DFT results

r2SCAN meta-GGA run on Mn₂Ni₉Zn (space group P4/mmm) finished: resistivity times mean free path along worst axis = 12.7 ×10⁻¹⁶ Ω m², spin polarisation of current = 43 %